First-principles data

crystal & system & functional & molecular adsorption energy (negative if bound) [eV] \\
\hline
bare Ru(0001) surface & butylamine adsorbed, lateral cell area: 1.01 nm² & r²SCAN+rVV10 & -1.85 \\